Task: estimate the TASK result for an O vacancy–NH complex near the amorphous SiO₂/amorphous InGaZnO₄ interface (model 2) (3.2 angstroms inside the InGaZnO₄ (amorphous) from interface 1) (remark: one site in one model; one charge is only metastable; the glass itself may hold the carrier; the passivant doesn't stay bonded at the defect; includes a wider rearrangement of the stack; the same calculation in HSE06 missed its lab check).
Answer: trap energy ET − EV for the +2/+1 transition, with respect to the a-InGaZnO₄ valence band -0.15 eV, trap energy ET − EV for the +2/0 transition, with respect to the a-InGaZnO₄ valence band -0.11 eV and trap energy ET − EV for the +1/0 transition, with respect to the a-InGaZnO₄ valence band -0.08 eV

Q: What does r²SCAN give for O_i near the a-Al₂O₃/a-InGaZnO₄ interface (distance to interface 1 = 2.3 Å, in a-InGaZnO₄, CN(O) = 2 at q = +2, CN(Ga) = 2 and CN(Zn) = 1 at q = -2) (remark: one site in one model; a metastable level in HSE06; the glass itself may hold the carrier; includes a wider rearrangement of the stack; the defect moves or rebonds away from this site; not converged with the cell's size; the same calculation in HSE06 missed its lab check)?
A: The trap energy ET − EV for the -1/-2 transition, with respect to the a-InGaZnO₄ valence band is 0.79 eV.